Computed values

Q: What does MGGAC give for Cu$_{12}$Al$_{3}$Sn (P-6m2)?
A: The calculated band-gap energy is 0.00 eV.

Q: What does r²SCAN give for a (101)-oriented surface of Ti$_{5}$Se$_{4}$ (I4/m) (9.7 Å film)?
A: The surface energy per unit area is 1.41 J m-2.

Task: estimate the TM result for a (010)-oriented surface of double perovskite MgLa$_{2}$ZrO$_{6}$ (5.8 Å film).
Answer: E$_{vac}$ − E$_{CBM}$ 2.16 eV

Task: estimate the r2SCAN+SOC result for a (110)-oriented surface of AgTeF$_{6}$ (Fm-3m) (9.1 Å film).
Answer: calculated band-gap energy 0.00 eV

Q: What does HSE06 give for the point defect Pt$_{\mathrm{i}}$[0] in Y$_{3}$PtAl$_{3}$Ge$_{2}$ (P-62m) (27-atom cell, from the pure elements) (remark: doubtful: it includes the strain energy of another functional's geometry)?
A: The E$_{f}$ is 1.56 eV.

Task: estimate the r²SCAN result for the point defect In$_{\mathrm{i}}$[0] in InB$_{4}$PSb$_{4}$ (I-4) (30-atom cell).
Answer: largest atomic shift in the host crystal 1.069 Å

Task: estimate the HSE06+D3 result for a 2D sheet of CuC$_{3}$NH$_{4}$I (P-1) (1 layer).
Answer: calculated band-gap energy 1.96 eV

Task: estimate the HSE06 result for the (001) surface of LaPdSn2 (Cmcm) (9.3 Å film).
Answer: vacuum work function 4.06 eV